Simulation summary

Crystal; Symmetry; Case; Method; Remark; Result
orthorhombic C8 Ca3 Mg1; Immm; -; MGGAC; doubtful; hole effective mass mh* harmonically averaged over directions 1.431 m₀
monoclinic Ba2In2O5 (barium indium oxide); C2/m; -; r²SCAN; -; me* 0.33 m₀
half-Heusler YPdSb; -; -3.6% biaxial strain in the (001) plane; r²SCAN; -; V/N 22.8 A^3/atom
monoclinic ordered InSi0.5Ge0.5S3; Cm; -; optB86b-vdW; doubtful: it includes the strain energy of another functional's geometry; formation energy from the elements -0.57 eV/atom
orthorhombic FeTaO4 (iron orthotantalate); F222; -; vdW-DF-cx; -; total magnetic moment per atom 0.00 μ_B/atom
monoclinic Bi5 Se12 Ti2; C2/m; -; MACE-MPA-0 (machine-learned potential); without LO-TO splitting; top zone-centre optical mode 232 cm⁻¹
monoclinic Ga2 In1 S2 Se1; Cm; -; rVV10; -; bulk modulus K 27 GPa
cubic Ag3 Nb1 S4; P-43m; -; PET-OMat-S+D3(BJ) (machine-learned potential); -; formation energy from the elements -0.44 eV/atom